At the r2SCAN+rVV10 level, ThNF (No. 166) shows a volume of 15.6 Å³/atom.